DFT results

r²SCAN+U run on SrLaFeSnO6 (Pc) finished: electron density of states mass = 29 m_e, effective density of conduction states at 300 K = 3.9e+21 per cm³, distance to the next conduction band of its spin = 0.00 eV, hole mass = 2.8 m_e, hole density of states mass = 3.6 m_e, effective density of valence states at 300 K = 1.7e+20 per cm³
r²SCAN+U run on NiP3O9 (Pbcm) finished: electron density of states mass = 30 m_e, effective density of conduction states at 300 K = 4.2e+21 per cm³, distance to the next conduction band of its spin = 0.00 eV, hole mass = 4.6 m_e, hole density of states mass = 4.9 m_e, effective density of valence states at 300 K = 2.7e+20 per cm³
r2SCAN run on PrGdV2O8 (I-4m2) finished: electron density of states mass = 0.75 m_e, effective density of conduction states at 300 K = 1.6e+19 per cm³, distance to the next conduction band of its spin = 0.68 eV, distance to the conduction bottom of the other spin = 0.06 eV, hole mass = 4.3 m_e, hole density of states mass = 7.6 m_e
r2SCAN run on ordered Rb0.5K1.5ZnSn (Pm) finished: electron density of states mass = 1.2 m_e, effective density of conduction states at 300 K = 3.1e+19 per cm³, distance to the next conduction band = 0.56 eV, hole mass = 1.1 m_e, hole density of states mass = 1.2 m_e, effective density of valence states at 300 K = 3.5e+19 per cm³
r2SCAN run on NaSr3IrO6 (R-3c) finished: electron density of states mass = 3.4 m_e, effective density of conduction states at 300 K = 1.6e+20 per cm³, distance to the next conduction band of its spin = 0.01 eV, hole mass = 8.6 m_e, hole density of states mass = 5.7 m_e, effective density of valence states at 300 K = 3.4e+20 per cm³
r2SCAN run on PdAuTeO6 (C2/c) finished: electron density of states mass = 2.3 m_e, effective density of conduction states at 300 K = 8.5e+19 per cm³, distance to the next conduction band of its spin = 0.08 eV, hole mass = 2.5 m_e, hole density of states mass = 4.1 m_e, effective density of valence states at 300 K = 2.1e+20 per cm³
r²SCAN+U run on LaMgFe2O6 (P1) finished: electron density of states mass = 1.6 m_e, effective density of conduction states at 300 K = 5.1e+19 per cm³, distance to the next conduction band of its spin = 0.10 eV, distance to the conduction bottom of the other spin = 0.87 eV, hole mass = 0.75 m_e, hole density of states mass = 1.3 m_e
r²SCAN+rVV10 run on K2Mn2C12O12·2H2O (P2_1/c) finished: electron density of states mass = 12 m_e, effective density of conduction states at 300 K = 1.1e+21 per cm³, distance to the next conduction band of its spin = 0.00 eV, hole density of states mass = 23 m_e, effective density of valence states at 300 K = 2.8e+21 per cm³, distance to the next valence band of its spin = 0.00 eV
r²SCAN+rVV10 run on Ag2HgGeTe4 (I-4) finished: electron density of states mass = 0.024 m_e, effective density of conduction states at 300 K = 9.3e+16 per cm³, distance to the next conduction band = 1.78 eV, hole mass = 0.51 m_e, hole density of states mass = 1.1 m_e, effective density of valence states at 300 K = 3.1e+19 per cm³
r²SCAN+rVV10 run on CsRb2Sb2Cl9 (P-3m1) finished: electron density of states mass = 2.5 m_e, effective density of conduction states at 300 K = 9.9e+19 per cm³, distance to the next conduction band = 0.00 eV, hole mass = 0.80 m_e, hole density of states mass = 0.96 m_e, effective density of valence states at 300 K = 2.4e+19 per cm³
r²SCAN+rVV10 run on SnSbAsSe (R3m) finished: electron density of states mass = 1.2 m_e, effective density of conduction states at 300 K = 3.3e+19 per cm³, distance to the next conduction band = 0.65 eV, hole mass = 0.61 m_e, hole density of states mass = 3.5 m_e, effective density of valence states at 300 K = 1.7e+20 per cm³
r²SCAN+U run on CsCoVF6 (P-1) finished: electron density of states mass = 28 m_e, effective density of conduction states at 300 K = 3.6e+21 per cm³, distance to the next conduction band of its spin = 1.19 eV, distance to the conduction bottom of the other spin = 0.00 eV, hole mass = 27 m_e, hole density of states mass = 18 m_e
r²SCAN+rVV10 run on Rb2AgIrCl6 (Fm-3m) finished: electron density of states mass = 0.85 m_e, effective density of conduction states at 300 K = 2e+19 per cm³, distance to the next conduction band = 2.05 eV, hole mass = 2.6 m_e, hole density of states mass = 12 m_e, effective density of valence states at 300 K = 9.9e+20 per cm³
r²SCAN+rVV10 run on Rb2YUTe4 (P2/m) finished: electron density of states mass = 0.91 m_e, effective density of conduction states at 300 K = 2.2e+19 per cm³, distance to the next conduction band of its spin = 0.01 eV, hole mass = 3.3 m_e, hole density of states mass = 5.3 m_e, effective density of valence states at 300 K = 3.1e+20 per cm³
r²SCAN+rVV10 run on Na2MgI2Br2 (Cmmm) finished: electron density of states mass = 0.51 m_e, effective density of conduction states at 300 K = 9.2e+18 per cm³, distance to the next conduction band = 1.28 eV, hole mass = 1.1 m_e, hole density of states mass = 4.8 m_e, effective density of valence states at 300 K = 2.7e+20 per cm³
r²SCAN+rVV10 run on Cu3TaTe3Se (R3m) finished: electron density of states mass = 2.5 m_e, effective density of conduction states at 300 K = 9.7e+19 per cm³, distance to the next conduction band = 0.42 eV, hole mass = 0.47 m_e, hole density of states mass = 0.45 m_e, effective density of valence states at 300 K = 7.6e+18 per cm³